compound; symmetry; theory; remark; orientationally averaged effective hole mass (harmonic average) [m_e]
PbMg4Te2Se3; Cm; rev-vdW-DF2; doubtful; 1.345